{"formula": "oxygen on a monolayer of Pt on Ru(0001), after 3 L of O2 at 250 K", "xc": "r²SCAN (VASP)", "adsorption energy of the last O atoms [eV]": -0.43, "mean O adsorption energy [eV]": -0.37}
{"formula": "oxygen on Ru(0001), after 3 L of O2 at 350 K", "xc": "the mean of r²SCAN and BEEF-vdW", "adsorption energy of the last O atoms [eV]": -2.26, "mean O adsorption energy [eV]": -2.79}
{"formula": "O on the Rh(111) surface under -2% strain following a 10 L O2 exposure at 450 K", "xc": "the mean of r²SCAN and BEEF-vdW", "adsorption energy of the last O atoms [eV]": -1.26, "mean O adsorption energy [eV]": -1.76}
{"formula": "oxygen adsorbed on Zr(0001) after dosing 30 L O2 at 300 K", "xc": "the mean of r²SCAN and BEEF-vdW", "remark": "a bulk oxide is more stable", "adsorption energy of the last O atoms [eV]": -4.82, "mean O adsorption energy [eV]": -5.69}
{"formula": "O/Rh(1 ML)/Ir(111) (30 L O2 dosed at 200 K)", "xc": "the mean of r²SCAN and BEEF-vdW", "adsorption energy of the last O atoms [eV]": -1.51, "mean O adsorption energy [eV]": -1.73}
{"formula": "oxygen adsorbed on Co(0001) after dosing 30 L O2 at 400 K", "xc": "the mean of r²SCAN and BEEF-vdW", "remark": "a bulk oxide is more stable", "adsorption energy of the last O atoms [eV]": -2.20, "mean O adsorption energy [eV]": -2.46}